Computed values

With DFT (r2SCAN), we obtain for a Zn atom (bonded to 4 O; 3.42 Å from the defect) at interstitial H (charge -1; as H on metal; nearest metals In at 1.8 Å, In at 1.9 Å, Zn at 2.7 Å, Zn at 3.4 Å and In at 3.4 Å) in amorphous In-Ga-Zn oxide (In:Ga:Zn = 5:1:3) (remark: such values missed their lab check; a learned potential made the glass; usually not the lowest form at this charge; includes a lasting rearrangement of the glass) a ⁶⁷Zn C_Q of -18.2 MHz and a η (EFG) of 0.21. Calculations on a Zn atom (bonded to 4 O at 1.97 to 2.20 Å) in amorphous GaZnO_x (Ga/Zn = 1/1) (undefected host, quenched structure no. 7) with r2SCAN with semicore states (remark: such values missed their lab check; a learned potential made the glass) yield a ⁶⁷Zn C_Q of 38.0 MHz. Calculations on a Zn atom (bonded to 4 O; 3.63 Å from the defect) at an O vacancy (charge 0; the missing O was bonded to 1 In and 3 Zn; nearest metals Zn at 1.7 Å, In at 1.8 Å, Zn at 2.1 Å, Zn at 2.2 Å and Zn at 3.2 Å) in amorphous InZnO_x (In/Zn = 1/5) with LAK on r2SCAN geometries (remark: such values missed their lab check; a learned potential made the glass; includes a lasting rearrangement of the glass) yield a ⁶⁷Zn C_Q of 21.3 MHz. Calculations on a Zn atom (bonded to 4 O; 2.92 Å from the defect) at an O vacancy holding one H (charge +1; as H on metal; the missing O was bonded to 2 In, 1 Ga and 1 Zn; nearest metals Ga at 1.7 Å, In at 2.2 Å, In at 2.5 Å, Zn at 2.5 Å and Ga at 3.2 Å) in amorphous In-Ga-Zn-O (In:Ga:Zn = 2:1:3) with HSE06 on r2SCAN geometries (remark: such values missed their lab check; a learned potential made the glass) yield a ⁶⁷Zn C_Q of -21.3 MHz. With HSE06 on r2SCAN geometries, we obtain for a Zn atom (with a share of the trapped electrons; neighbours O at 1.90, 2.07 and 2.13 Å; nearest metal In at 2.56 Å; 3.78 Å from the defect) at interstitial H (charge -1; as a hydroxyl; nearest metals Zn at 2.5 Å, Zn at 2.7 Å, In at 2.7 Å, In at 3.0 Å and In at 3.0 Å) in amorphous InZnO_x (In/Zn = 2/1) (remark: such values missed their lab check; a learned potential made the glass; the structure isn't a minimum in HSE06; it may ionize in a larger cell; metals trap two of the electrons, and in HSE06 such forms are almost never as stable as charge +1; includes a lasting rearrangement of the glass; the sign means little, as η is near 1) a ⁶⁷Zn C_Q of -21.0 MHz and a η (EFG) of 0.96. Calculations on a Zn atom (bonded to 4 O and 1 H; to 4 O without the defect; 2.02 Å from the defect) at interstitial H (charge -1; as H on metal; nearest metals Zn at 1.6 Å, Zn at 1.7 Å, Zn at 2.0 Å, Zn at 2.6 Å and Zn at 3.4 Å) in amorphous InZnO_x (In/Zn = 1/3) with LAK on r2SCAN geometries (remark: such values missed their lab check; a learned potential made the glass; usually not the lowest form at this charge) yield a ⁶⁷Zn C_Q of 15.7 MHz. Calculations on a Zn atom (bonded to 3 O; to 4 O without the defect; 2.59 Å from the defect) at an O vacancy holding one H (charge +1; as H on metal; the missing O was bonded to 1 Ga and 3 Zn; nearest metals Ga at 1.7 Å, Zn at 2.2 Å, Zn at 2.3 Å, Zn at 2.6 Å and Zn at 3.4 Å) in amorphous GaZnO_x (Ga/Zn = 1/2) with HSE06 on r2SCAN geometries (remark: such values missed their lab check; a learned potential made the glass) yield a ⁶⁷Zn C_Q of 50.2 MHz. Calculations on a Zn atom (bonded to 3 O and 1 H; to 4 O without the defect; 1.73 Å from the defect) at an O vacancy holding two H (charge 0; as two H on metals; the missing O was bonded to 1 In, 1 Ga and 2 Zn; nearest metals Zn at 1.9 Å, Zn at 2.0 Å, In at 2.2 Å, Ga at 2.3 Å and Ga at 3.6 Å) in amorphous In-Ga-Zn-O (In:Ga:Zn = 1:4:1) with HSE06 on r2SCAN geometries (remark: such values missed their lab check; a learned potential made the glass; includes a lasting rearrangement of the glass) yield a ⁶⁷Zn C_Q of -19.4 MHz. Calculations on a Zn atom (bonded to 4 O at 1.92 to 2.05 Å) in amorphous In-Ga-Zn-O (In:Ga:Zn = 1:1:4) (undefected host, quenched structure no. 6) with r2SCAN with semicore states (remark: such values missed their lab check; a learned potential made the glass) yield a ⁶⁷Zn C_Q of 21.2 MHz. With HSE06 on r2SCAN geometries, we obtain for a Zn atom (bonded to 4 O; 3.63 Å from the defect) at an O vacancy holding one H (charge +1; as H on metal; the missing O was bonded to 1 Ga and 2 Zn; nearest metals Zn at 1.7 Å, Zn at 1.8 Å, Ga at 2.9 Å, Zn at 3.0 Å and Zn at 3.5 Å) in amorphous GaZnO_x (Ga/Zn = 1/5) (remark: such values missed their lab check; a learned potential made the glass) a ⁶⁷Zn C_Q of -26.6 MHz. With HSE06 on r2SCAN geometries, we obtain for a Zn atom (bonded to 4 O; 2.89 Å from the defect) at an O vacancy with one H 2.2 Å away (charge -1; as H on metal; the missing O was bonded to 1 In, 1 Ga and 2 Zn; the metals nearest to the vacant site are Ga at 1.7 Å, Zn at 1.8 Å, Zn at 2.3 Å, In at 2.4 Å and Zn at 2.9 Å) in amorphous phase of InGaZnO$_4$ (3 K/ps quench) (remark: such values missed their lab check; a learned potential made the glass; metals trap two of the electrons, and in HSE06 such forms are almost never as stable as charge +1) a ⁶⁷Zn C_Q of -21.7 MHz. Calculations on a Zn atom (bonded to 5 O; 3.06 Å from the defect) at interstitial H (charge -1; as H on metal; nearest metals Ga at 1.6 Å, Ga at 1.9 Å, Zn at 3.1 Å, In at 3.1 Å and Ga at 3.4 Å) in amorphous In-Ga-Zn-O (In:Ga:Zn = 2:1:2) with LAK on r2SCAN geometries (remark: such values missed their lab check; a learned potential made the glass; usually not the lowest form at this charge; includes a lasting rearrangement of the glass) yield a ⁶⁷Zn C_Q of -28.3 MHz. With HSE06 on r2SCAN geometries, we obtain for a Zn atom (bonded to 5 O; 3.60 Å from the defect) at an O vacancy holding one H (charge +1; as H on metal; the missing O was bonded to 1 In and 2 Ga; nearest metals Ga at 1.6 Å, In at 2.5 Å, Ga at 2.8 Å, Ga at 2.8 Å and In at 3.2 Å) in amorphous In-Ga-Zn-O (In:Ga:Zn = 2:3:1) (remark: such values missed their lab check; a learned potential made the glass; includes a lasting rearrangement of the glass) a ⁶⁷Zn C_Q of -23.1 MHz. Calculations on a Zn atom (bonded to 4 O; 2.48 Å from the defect) at interstitial H (charge -1; as a hydroxyl; nearest metals Zn at 2.2 Å, Zn at 2.4 Å, Zn at 2.5 Å, Zn at 2.5 Å and Zn at 2.6 Å) in amorphous In-Zn oxide (In:Zn = 1:2) with HSE06 on r2SCAN geometries (remark: such values missed their lab check; a learned potential made the glass; it may ionize in a larger cell; metals trap two of the electrons, and in HSE06 such forms are almost never as stable as charge +1; includes a lasting rearrangement of the glass) yield a ⁶⁷Zn C_Q of -24.5 MHz. Calculations on a Zn atom (bonded to 5 O at 1.98 to 2.17 Å) in amorphous In-Zn oxide (In:Zn = 1:1) (defect-free, quenched sample 6) with LAK on r2SCAN geometries (remark: such values missed their lab check; a learned potential made the glass) yield a ⁶⁷Zn C_Q of 21.8 MHz. Calculations on a Zn atom (bonded to 3 O; 3.58 Å from the defect) at an O vacancy (charge 0; the missing O was bonded to 2 Ga and 1 Zn; nearest metals Ga at 1.5 Å, Ga at 1.7 Å, Zn at 2.0 Å, Zn at 3.5 Å and Ga at 3.6 Å) in amorphous In-Ga-Zn-O (In:Ga:Zn = 1:1:2) with LAK on r2SCAN geometries (remark: such values missed their lab check; a learned potential made the glass) yield a ⁶⁷Zn C_Q of 54.5 MHz. Calculations on a Zn atom (bonded to 4 O at 1.92 to 1.97 Å) in amorphous In-Ga-Zn-O (In:Ga:Zn = 3:1:1) (undefected host, quenched structure no. 5) with r2SCAN with semicore states (remark: such values missed their lab check; a learned potential made the glass; the sign means little, as η is near 1) yield a ⁶⁷Zn C_Q of -8.0 MHz. Calculations on a Zn atom (bonded to 4 O at 1.90 to 2.12 Å) in amorphous In-Ga-Zn-O (In:Ga:Zn = 3:2:1) (undefected host, quenched structure no. 4) with LAK on r2SCAN geometries (remark: such values missed their lab check; a learned potential made the glass) yield a ⁶⁷Zn C_Q of 26.9 MHz. With DFT (r2SCAN), we obtain for a Zn atom (bonded to 4 O; 3.48 Å from the defect) at an O vacancy holding one H (charge -1; as H on metal; the missing O was bonded to 2 In and 2 Zn; nearest metals Zn at 2.0 Å, In at 2.0 Å, Zn at 2.2 Å, In at 2.4 Å and Zn at 3.1 Å) in amorphous In-Ga-Zn-O (In:Ga:Zn = 5:1:6) (remark: such values missed their lab check; a learned potential made the glass; it may ionize in a larger cell; metals trap two of the electrons, and in HSE06 such forms are almost never as stable as charge +1; the sign means little, as η is near 1) a ⁶⁷Zn C_Q of 17.8 MHz and a η (EFG) of 0.98. With LAK on r2SCAN geometries, we obtain for a Zn atom (bonded to 4 O at 1.92 to 2.10 Å) in amorphous In-Ga-Zn oxide (In:Ga:Zn = 1:3:6) (defect-free, quenched sample 8) (remark: such values missed their lab check; a learned potential made the glass) a ⁶⁷Zn C_Q of 20.5 MHz. Calculations on a Zn atom (bonded to 5 O; to 6 O without the defect; 2.55 Å from the defect) at an O vacancy with one H 3.7 Å away (charge -1; as H on metal; the missing O was bonded to 4 In; the metals nearest to the vacant site are Ga at 1.7 Å, In at 1.7 Å, In at 1.8 Å, In at 3.2 Å and Zn at 3.6 Å) in amorphous In-Ga-Zn-O (In:Ga:Zn = 4:1:1) with DFT (r2SCAN) (remark: such values missed their lab check; a learned potential made the glass; it may ionize in a larger cell; metals trap two of the electrons, and in HSE06 such forms are almost never as stable as charge +1) yield a ⁶⁷Zn C_Q of 17.8 MHz and a η (EFG) of 0.22. Calculations on a Zn atom (bonded to 5 O at 1.96 to 2.24 Å) in amorphous In-Ga-Zn oxide (In:Ga:Zn = 1:3:2) (defect-free, quenched sample 6) with LAK on r2SCAN geometries (remark: such values missed their lab check; a learned potential made the glass) yield a ⁶⁷Zn C_Q of -18.5 MHz. Calculations on a Zn atom (bonded to 4 O; 3.40 Å from the defect) at an O vacancy (charge +2; the missing O was bonded to 3 Ga; nearest metals Ga at 2.2 Å, Ga at 2.3 Å, Ga at 2.4 Å, Ga at 2.9 Å and Ga at 3.3 Å) in amorphous GaZnO_x (Ga/Zn = 5/1) with LAK on r2SCAN geometries (remark: such values missed their lab check; a learned potential made the glass) yield a ⁶⁷Zn C_Q of -10.9 MHz. Calculations on a Zn atom (bonded to 5 O; to 4 O without the defect; 3.84 Å from the defect) at an O vacancy holding one H (charge +1; as H on metal; the missing O was bonded to 3 Ga; nearest metals Ga at 1.8 Å, Ga at 1.9 Å, Ga at 2.8 Å, Ga at 3.5 Å and Ga at 3.7 Å) in amorphous GaZnO_x (Ga/Zn = 2/1) with HSE06 on r2SCAN geometries (remark: such values missed their lab check; a learned potential made the glass; includes a lasting rearrangement of the glass) yield a ⁶⁷Zn C_Q of -20.7 MHz.